{"formula": "CdMg3F8", "sg": "C2/m", "case": "oxygen dopant on a fluorine site (site 3 of 3), x_O = 12.5%", "xc": "DFT-r2SCAN", "total magnetization of the cell [μ_B]": 1}
{"formula": "Rb2N2O3Se3", "sg": "Pm", "xc": "AM05", "V/N [Å^3/atom]": 27.2}
{"formula": "SiC", "sg": "P6_3mc", "case": "boron dopant on a carbon site (site 1 of 2), 6.25% B-doped, under +4.5% (0001) epitaxial strain", "xc": "DFT-r2SCAN", "calculated largest spacing between adjacent energy levels near the Fermi level [eV]": 1.902, "calculated energy gap between occupied and unoccupied states [eV]": 0.000, "experiment": "undoped SiC (4H, P63mc): band gap = 3.3 eV"}
{"formula": "CoCuAl2", "sg": "P4/mmm", "xc": "MACE-MPA-0 (machine-learned potential)", "V/N [Å^3/atom]": 12.3}
{"formula": "BeZn3O4", "sg": "I-42m", "case": "neutral vacant oxygen site, 32-atom supercell, elemental reference states", "xc": "DFT-PBEsol", "defect formation energy [eV]": 3.93}
{"formula": "Pb3ZrTi2O9", "sg": "P4mm", "case": "gallium dopant on a lead site (site 2 of 3), 1 out of 6", "xc": "DFT-PBEsol", "energy of substitution [eV]": 1.13}
{"formula": "WS2", "case": "two-dimensional crystal", "xc": "DFT-HSE06", "electron affinity χ [eV]": 3.76}
{"formula": "TiW4 (110)", "sg": "C2/m", "case": "8.4 Å thick", "xc": "DFT-PBEsol", "electronic DOS in a window of about ±0.2 eV centered on the Fermi energy [states/eV per atom]": 0.838}
{"formula": "HfSnSi2O8", "sg": "I-4m2", "case": "germanium dopant on a tin site, 1 out of 4", "xc": "DFT-PBE", "length of lattice vector a [Å]": 6.567, "length of lattice vector c [Å]": 6.084, "average bond length at the dopant site (8 nearest neighbors) [Å]": 2.195, "ΔV_atom/V_atom [%]": -1.130}
{"formula": "Al5GaAs4Sb2", "sg": "P1", "xc": "AM05", "V/N [Å^3/atom]": 25.1}
{"formula": "BiSbTe3", "sg": "P21/m", "case": "sheet, 1 layer", "xc": "HSE06@PBE", "calculated electronic band gap [eV]": 1.27}
{"formula": "TaNbO5", "sg": "Pm", "case": "neutral interstitial tantalum, 28-atom supercell", "xc": "optB88-vdW", "remark": "doubtful: the moment doesn't fit the electron count, so bands are partly filled on this k-mesh", "total magnetization of the cell [μ_B]": 0.852, "largest local spin magnetic moment μ_spin [μ_B]": 0.245}
{"formula": "2H-GaS", "case": "two-dimensional crystal, 3-layer stack", "xc": "PET-OMat-S+D3(BJ) (machine-learned potential)", "cleavage energy Ecl [J/m2]": 0.30}
{"formula": "Ga2NP (11-20)", "sg": "R3m", "case": "7.1 Å thick", "xc": "DFT-PBE", "ionization potential (IP) [eV]": 5.31}
{"formula": "AlBCO", "sg": "P3m1", "case": "two-dimensional crystal, 5-layer stack", "xc": "rev-vdW-DF2", "remark": "doubtful", "workfunction [eV]": 3.14}
{"formula": "InGaSe2", "sg": "P-3m1", "case": "cadmium dopant on a gallium site, -1.2% (0001) epitaxial strain, dopant fraction 1/8", "xc": "PBE+D3(BJ)", "remark": "doubtful", "energy of substitution [eV]": 0.86}